Calculated properties

Q: What does B3LYP-D4/C-PCM give for the aqueous cleavage of the Y-O bond of Y(OH)2(H2O)-OSi(OH)3 (a cluster model of a silicate of Y) by water (3 further explicit waters, in pure water, hydrolysis) (remark: this method missed its lab check; the metal has fewer neighbors than in many solids, so may react far more easily than its film; the metal may hold too few waters; ωB97M-V's barriers on metals are below measured ones; forms with a further bridge, which can be much lower, were left out)?
A: The rise in G at 25 °C evaluated between the same two points as the ωB97M-V barrier is 29.2 kJ mol⁻¹.